Calculations on the aqueous reaction between the F⁻ anion and Si(OH)3-CH2Si(OH)3 (a cluster analogue of SiC or SiCO) that breaks the Si–C linkage (with 3 extra explicit water molecules and 1 M etchant, via an associative route) with r2SCAN-D4/SMD//B3LYP-D4 (remark: this method missed its lab check) yield a Gibbs energy of the reactant complex relative to the separated reactants (25 °C) of -3.3 kJ/mol, a Gibbs energy of the first transition state relative to the separated reactants (Si-F forms, 25 °C) of 31.5 kJ/mol, a Gibbs energy of the intermediate relative to the separated reactants (adduct, 25 °C) of 29.5 kJ/mol, a Gibbs energy of the second transition state relative to the separated reactants (Si-C breaks and H transfer, 25 °C) of 113.8 kJ/mol and a Gibbs energy of the product complex relative to the separated reactants (25 °C) of -81.2 kJ/mol.
With ωB97M-V/C-PCM//B3LYP-D4, we obtain for the aqueous oxidation of the Si-As bond of SiH2(OH)-AsH2 (a cluster model of arsenic-doped silicon) by H2SO5 (extra explicit H2O: 3, etchant: 1 M and preassociated, oxidation: multistep) (remark: this method missed its lab check) a Gibbs energy of the reactant complex relative to the separated reactants (25 °C) of 17.0 kJ/mol, a Gibbs energy of the first transition state relative to the separated reactants (As-O forms and O-O breaks, 25 °C) of 92.4 kJ/mol, a Gibbs energy of the intermediate relative to the separated reactants (with the bond whole after the oxidant has split, 25 °C) of -236.1 kJ/mol, a Gibbs energy of the second transition state relative to the separated reactants (Si-O forms and Si-As breaks, 25 °C) of -232.4 kJ/mol and a Gibbs energy of the product complex relative to the separated reactants (25 °C) of -377.9 kJ/mol.
With ωB97M-V/SMD//B3LYP-D4, we obtain for the aqueous cleavage of the Zn-O bond of Zn(OH)(H2O)2-OIn(OH)2(H2O) (a cluster model of an oxide of In, Ga, Zn or Sn, such as IGZO or ITO) by H2O2 (keeping its O-O bond) (3 added explicit waters, c(etchant) = 1 mol/L, via initial addition of the new group to the metal) (remark: this method missed its lab check; includes the metal's uptake of water; the metal may hold too few waters; forms with a further bridge, which can be much lower, were left out) a Gibbs energy of the reactant complex relative to the separated reactants (25 °C) of -15.1 kJ/mol, a Gibbs energy of the first transition state relative to the separated reactants (Zn-O forms, 25 °C) of -0.3 kJ/mol, a Gibbs energy of the first intermediate relative to the separated reactants (with the bond whole and a new group other than water on the metal, 25 °C) of -9.8 kJ/mol, a Gibbs energy of the second transition state relative to the separated reactants (H transfer, 25 °C) of -4.7 kJ/mol, a Gibbs energy of the second intermediate relative to the separated reactants (with the bond whole and a new group other than water on the metal, 25 °C) of -7.1 kJ/mol and a Gibbs energy of the third transition state relative to the separated reactants (Zn-O breaks, 25 °C) of 18.6 kJ/mol.
With ωB97M-V/C-PCM//B3LYP-D4, we obtain for aqueous HO2⁻ oxidizing the Si-Si bond of the SiGe model cluster Si(OH)3-Si(SiH3)2GeH3 (with 3 extra water molecules treated explicitly, 1 mol L⁻¹ etchant, oxidation via a multistep mechanism) (remark: this method missed its lab check) a Gibbs energy of the reactant complex relative to the separated reactants (25 °C) of -16.2 kJ/mol, a Gibbs energy of the first transition state relative to the separated reactants (Si-O forms, 25 °C) of 15.2 kJ/mol, a Gibbs energy of the intermediate relative to the separated reactants (adduct, 25 °C) of -9.9 kJ/mol, a Gibbs energy of the second transition state relative to the separated reactants (Si-O forms, Si-Si breaks, O-O breaks and 2 H transfers, 25 °C) of 19.9 kJ/mol and a Gibbs energy of the product complex relative to the separated reactants (25 °C) of -528.9 kJ/mol.
Calculations on Sn–O bond cleavage in Sn(OH)3-OSn(OH)3 (SnO2 cluster model) by HO2⁻ in aqueous solution with the anion's O–O bond left intact (3 added explicit waters, c(etchant) = 1 mol/L, via initial addition of the new group to the metal) with PBE0-D3(BJ)/SMD//B3LYP-D4 (remark: this method missed its lab check; includes the metal's uptake of water; the metal may hold too few waters; forms with a further bridge, which can be much lower, were left out) yield a Gibbs energy of the reactant complex relative to the separated reactants (25 °C) of -110.0 kJ/mol, a Gibbs energy of the first transition state relative to the separated reactants (Sn-O forms, 25 °C) of -100.5 kJ/mol and a Gibbs energy of the first intermediate relative to the separated reactants (with the bond whole and a new group other than water on the metal, 25 °C) of -126.0 kJ/mol.
With ωB97M-V/C-PCM//B3LYP-D4, we obtain for aqueous Ti-O scission with HF2⁻ as the etching species (Ti(OH)3-OTi(OH)3 cluster for TiO2) (4 added explicit waters, c(etchant) = 1 mol/L, via initial addition of the new group to the metal) (remark: this method missed its lab check; includes the metal's uptake of water; the metal may hold too few waters; forms with a further bridge, which can be much lower, were left out) a Gibbs energy of the reactant complex relative to the separated reactants (25 °C) of -4.5 kJ/mol, a Gibbs energy of the first transition state relative to the separated reactants (Ti-F forms, 25 °C) of -17.0 kJ/mol, a Gibbs energy of the first intermediate relative to the separated reactants (with the bond whole and a new group other than water on the metal, 25 °C) of -47.2 kJ/mol, a Gibbs energy of the second transition state relative to the separated reactants (Ti-F forms, 25 °C) of -20.8 kJ/mol, a Gibbs energy of the second intermediate relative to the separated reactants (with the bond whole and a new group other than water on the metal, 25 °C) of -65.9 kJ/mol and a Gibbs energy of the third transition state relative to the separated reactants (Ti-O breaks, 25 °C) of -24.5 kJ/mol.
Calculations on the acid hydrolysis of the Si–Br bond in Si(SiH3)3–Br (a cluster model of halogen-etched silicon) by H3O⁺ in aqueous solution (with 2 extra explicit water molecules and 1 M etchant, via an associative route) with ωB97M-V/C-PCM//B3LYP-D4 (remark: this method missed its lab check; probably too high, as the hydronium must stay beside the bond) yield a Gibbs energy of the reactant complex relative to the separated reactants (25 °C) of 41.4 kJ/mol, a Gibbs energy of the intermediate relative to the separated reactants (adduct, 25 °C) of 62.7 kJ/mol and a Gibbs energy of the product complex relative to the separated reactants (25 °C) of 76.0 kJ/mol.
Calculations on the aqueous cleavage of the Si-F bond of Si(OH)3-F by OH⁻ (1 further explicit water, etchant at 1 mol/L, associative path) with r2SCAN-D4/SMD//B3LYP-D4 (remark: this method missed its lab check; with so few waters the separated reactants lie too high, so the etchant seems too reactive) yield a Gibbs energy of the reactant complex relative to the separated reactants (25 °C) of -44.3 kJ/mol, a Gibbs energy of the first transition state relative to the separated reactants (Si-O forms and H transfer, 25 °C) of -0.4 kJ/mol, a Gibbs energy of the intermediate relative to the separated reactants (adduct, 25 °C) of -47.7 kJ/mol, a Gibbs energy of the second transition state relative to the separated reactants (Si-F breaks, 25 °C) of -36.7 kJ/mol and a Gibbs energy of the product complex relative to the separated reactants (25 °C) of -57.9 kJ/mol.